Computed values

1. Y3Ir2Ga2 (space group #57): DFT-r2SCAN Vzz at the Ir nucleus 35.1 ×10²¹ V/m², iridium electric field gradient (EFG) asymmetry parameter 0.34, magnitude of CQ(Ir) 692 MHz, frequency of the uppermost Ir NQR line 353 MHz
2. LaAu3F12 (space group #167): DFT-r2SCAN Vzz at the Au nucleus -19.3 ×10²¹ V/m², gold electric field gradient (EFG) asymmetry parameter 0.14
3. Ca8Ir2Cu (space group #8): DFT-r2SCAN Vzz at the Ir nucleus -10.2 ×10²¹ V/m², iridium electric field gradient (EFG) asymmetry parameter 0.13, magnitude of CQ(Ir) 201 MHz, frequency of the uppermost Ir NQR line 101 MHz
4. Hf4IrPd3 (space group #6): DFT-r2SCAN Vzz at the Ir nucleus 26.0 ×10²¹ V/m², iridium electric field gradient (EFG) asymmetry parameter 0.12, magnitude of CQ(Ir) 512 MHz, frequency of the uppermost Ir NQR line 257 MHz
5. IrTe2S6 (space group C2/m): r2SCAN+rVV10 Vzz at the Ir nucleus 5.46 ×10²¹ V/m², iridium electric field gradient (EFG) asymmetry parameter 0.91, magnitude of CQ(Ir) 108 MHz, frequency of the uppermost Ir NQR line 60.8 MHz
6. K4HgF6 (space group #167): DFT-r2SCAN Vzz at the Hg nucleus -0.72 ×10²¹ V/m², mercury electric field gradient (EFG) asymmetry parameter 0.00, magnitude of CQ(Hg) 6.78 MHz, frequency of the uppermost Hg NQR line 3.39 MHz
7. MoNiPdPt (space group #99): DFT-r2SCAN Vzz at the Pt nucleus 2.35 ×10²¹ V/m², platinum electric field gradient (EFG) asymmetry parameter 0.00
8. La5PtIn2 (space group Pbam): DFT-r2SCAN Vzz at the Pt nucleus 35.5 ×10²¹ V/m², platinum electric field gradient (EFG) asymmetry parameter 0.15
9. La2Ni3IrSi4 (space group #115): DFT-r2SCAN Vzz at the Ir nucleus -9.19 ×10²¹ V/m², iridium electric field gradient (EFG) asymmetry parameter 0.00
10. NbVAu (space group #42): DFT-r2SCAN Vzz at the Au nucleus -14.8 ×10²¹ V/m², gold electric field gradient (EFG) asymmetry parameter 0.85, magnitude of CQ(Au) 196 MHz, frequency of the uppermost Au NQR line 109 MHz
11. AuAsTe2 (space group #3): r2SCAN+rVV10 Vzz at the Au nucleus -41.4 ×10²¹ V/m², gold electric field gradient (EFG) asymmetry parameter 0.38, magnitude of CQ(Au) 547 MHz, frequency of the uppermost Au NQR line 280 MHz
12. Y2HgI6 (space group #162): r2SCAN+rVV10 Vzz at the Hg nucleus -2.53 ×10²¹ V/m², mercury electric field gradient (EFG) asymmetry parameter 0.00, magnitude of CQ(Hg) 23.7 MHz, frequency of the uppermost Hg NQR line 11.8 MHz
13. Ti2Pd9Au (space group #123): DFT-r2SCAN Vzz at the Au nucleus 5.59 ×10²¹ V/m², gold electric field gradient (EFG) asymmetry parameter 0.00
14. Cs2MgHgI6 (space group P1): r2SCAN+rVV10 Vzz at the Hg nucleus -19.6 ×10²¹ V/m², mercury electric field gradient (EFG) asymmetry parameter 0.89
15. Rh4Pt4Sn (space group I4/mmm): DFT-r2SCAN Vzz at the Rh nucleus -0.48 ×10²¹ V/m², rhodium electric field gradient (EFG) asymmetry parameter 0.20, Vzz at the Pt nucleus 3.08 ×10²¹ V/m², platinum electric field gradient (EFG) asymmetry parameter 0.09
16. Ti3V3Pt2 (space group #155): DFT-r2SCAN Vzz at the Pt nucleus 0.77 ×10²¹ V/m², platinum electric field gradient (EFG) asymmetry parameter 0.64
17. Y11Au4Al9 (space group #65): DFT-r2SCAN Vzz at the Au nucleus 23.4 ×10²¹ V/m², gold electric field gradient (EFG) asymmetry parameter 0.40, magnitude of CQ(Au) 309 MHz, frequency of the uppermost Au NQR line 159 MHz
18. Y2IrSi (space group P21/m): DFT-r2SCAN Vzz at the Ir nucleus 31.0 ×10²¹ V/m², iridium electric field gradient (EFG) asymmetry parameter 0.71, magnitude of CQ(Ir) 612 MHz, frequency of the uppermost Ir NQR line 331 MHz, silicon electric field gradient (EFG) asymmetry parameter 0.26
19. NiPd3 (space group Cmcm): DFT-r2SCAN Vzz at the Ni nucleus 3.51 ×10²¹ V/m², nickel electric field gradient (EFG) asymmetry parameter 0.44, magnitude of CQ(Ni) 13.7 MHz, frequency of the uppermost Ni NQR line 7.09 MHz
20. CaPt2Zn9 (space group #141): DFT-r2SCAN Vzz at the Pt nucleus 12.4 ×10²¹ V/m², platinum electric field gradient (EFG) asymmetry parameter 0.73
21. AuSn2Bi (space group #160): r2SCAN+rVV10 Vzz at the Au nucleus 7.09 ×10²¹ V/m², gold electric field gradient (EFG) asymmetry parameter 0.00, magnitude of CQ(Au) 93.8 MHz, frequency of the uppermost Au NQR line 46.9 MHz
22. Y2IrPt3Si4 (space group #115): DFT-r2SCAN Vzz at the Ir nucleus -17.5 ×10²¹ V/m², iridium electric field gradient (EFG) asymmetry parameter 0.00, magnitude of CQ(Ir) 346 MHz, frequency of the uppermost Ir NQR line 173 MHz
23. FrIrCl6 (space group #166): r2SCAN+rVV10 Vzz at the Ir nucleus 8.82 ×10²¹ V/m², iridium electric field gradient (EFG) asymmetry parameter 0.00, magnitude of CQ(Ir) 174 MHz, frequency of the uppermost Ir NQR line 87.0 MHz
24. La3CuAu2In3 (space group #189): DFT-r2SCAN Vzz at the Au nucleus 26.5 ×10²¹ V/m², gold electric field gradient (EFG) asymmetry parameter 0.00
25. WPd6Pt2 (space group C2/m): DFT-r2SCAN Vzz at the Pt nucleus -9.29 ×10²¹ V/m², platinum electric field gradient (EFG) asymmetry parameter 0.31
26. La4IrPt (space group C2/m): DFT-r2SCAN Vzz at the Ir nucleus -37.7 ×10²¹ V/m², iridium electric field gradient (EFG) asymmetry parameter 0.75, magnitude of CQ(Ir) 745 MHz, frequency of the uppermost Ir NQR line 406 MHz, Vzz at the Pt nucleus 29.0 ×10²¹ V/m², platinum electric field gradient (EFG) asymmetry parameter 0.12
27. TaPd6Pt (space group I4/mmm): DFT-r2SCAN Vzz at the Ta nucleus -0.83 ×10²¹ V/m², magnitude of CQ(Ta) 63.4 MHz, frequency of the uppermost Ta NQR line 13.6 MHz, Vzz at the Pt nucleus -15.0 ×10²¹ V/m², platinum electric field gradient (EFG) asymmetry parameter 0.00
28. Ba3AuAl4 (space group Pmmn): DFT-r2SCAN Vzz at the Au nucleus -38.5 ×10²¹ V/m², gold electric field gradient (EFG) asymmetry parameter 0.57, magnitude of CQ(Au) 509 MHz, frequency of the uppermost Au NQR line 268 MHz
29. Sc5Ir4Pd (space group P4/mmm): DFT-r2SCAN Vzz at the Pd nucleus -0.55 ×10²¹ V/m², magnitude of CQ(Pd) 8.83 MHz, frequency of the uppermost Pd NQR line 2.65 MHz
30. ScAuGe (space group Pnma): DFT-r2SCAN Vzz at the Au nucleus -8.59 ×10²¹ V/m², gold electric field gradient (EFG) asymmetry parameter 0.53
31. V2IrPd5 (space group #38): DFT-r2SCAN Vzz at the Ir nucleus 7.96 ×10²¹ V/m², iridium electric field gradient (EFG) asymmetry parameter 0.30, magnitude of CQ(Ir) 157 MHz, frequency of the uppermost Ir NQR line 79.7 MHz
32. Zr5Co2Au2 (space group #64): DFT-r2SCAN Vzz at the Au nucleus -22.1 ×10²¹ V/m², gold electric field gradient (EFG) asymmetry parameter 0.29